Computed values

The (0 1 0) surface of HfTiO4 (hafnium titanate) [P2_12_12, #18] (t_film = 7.6 Å) was studied in r²SCAN, where its surface energy per unit area equals 1.53 J/m2.

The (11-20) surface of HgSiN2 [P3m1] (9.4 Å film) was studied in LDA (remark: doubtful: it includes the strain energy of another functional's geometry), where its surface energy per unit area equals -0.29 J/m2.

Within PBE, a Hf3Ge2(1 0 0) slab [P4/mbm, #127] (t_film = 14.2 Å) (remark: doubtful: it includes the strain energy of another functional's geometry) is found to have a surface energy per unit area of 2.11 J/m2.

Within PBEsol, a NbTaO5(0 1 0) slab [Cm, #8] (t_film = 3.8 Å) is found to have a surface energy per unit area of 0.60 J/m2.

The (0001) surface of A-type Y2O3 [P-3m1] (5.9 Å film) was studied in LDA, where its surface energy per unit area equals 1.13 J/m2. When Y2O3 (cubic, Ia-3) is measured, the mean surface energy is 1.66 J/m² (surface enthalpy).

Within LDA, a ZnCrTe2(11-20) slab [R-3m, #166] (t_film = 5.9 Å) (remark: not the ground state; doubtful: it includes the strain energy of another functional's geometry) is found to have a surface energy per unit area of 0.77 J/m2.

The (1 1 1) surface of Cs2SnCl6 (cesium hexachlorostannate) [Fm-3m, #225] (t_film = 5.8 Å) was studied in PBEsol, where its surface energy per unit area equals 0.09 J/m2.

a LiSbTe2(10-10) slab [P-3m1, #164] (t_film = 14.8 Å) was studied in PBEsol, where its surface energy per unit area equals 0.34 J/m2.

Within PBEsol, the (001) surface of Ta3Ge2Si4 [C222] (13.2 Å film) is found to have a surface energy per unit area of 2.63 J/m2.

a scheelite-type lead tungstate(0 0 1) slab (t_film = 8.7 Å) was studied in LDA, where its surface energy per unit area equals 0.46 J/m2.

a NiCoSi4(11-20) slab [R-3m, #166] (t_film = 3.8 Å) was studied in MACE-MPA-0 (machine-learned potential), where its surface energy per unit area equals 1.46 J/m2.

The (0 0 1) surface of low cristobalite (silica) (t_film = 7.0 Å) was studied in PBE (remark: doubtful: it includes the strain energy of another functional's geometry), where its surface energy per unit area equals 1.89 J/m2. In the lab, SiO2 (amorphous) shows a mean surface energy of 0.259 J/m² (296 K, surface in air, HF solution calorimetry).